Simulation summary

r²SCAN predicts that V3Ir5 in Cmmm has an electron occupation of the 3d subshell per vanadium atom of 3.8, a centre of gravity of the occupied V 3d states with respect to the Fermi energy of -2.44 eV, an electron occupation of the 5d subshell per iridium atom of 7.9 and a centre of gravity of the occupied Ir 5d states with respect to the Fermi energy of -3.73 eV.
r²SCAN predicts that tetragonal Zr5Ga2Sn in I4/mcm, No. 140 has a ρλ figure of merit along the worst transport axis of 29.6 ×10⁻¹⁶ Ω m² and a transport spin polarization Pt of 50 %.